Computed values

* TiO₂ in the rutile structure with Y on 4 of the Ti sites and vacancies on 2 of the O sites in 8 formula units, stress-free P1 structure, lowest-energy arrangement identified: PBEsol (remark: not checked against measurements; the rutile cell is probably only metastable) mean bond length of Y 2.271 Å, shortest bond of Y 2.194 Å, effective coordination number of Y 6.4, largest displacement of Y from its ideal site 0.45 Å, mean bond length of Ti 1.891 Å, shortest bond of Ti 1.757 Å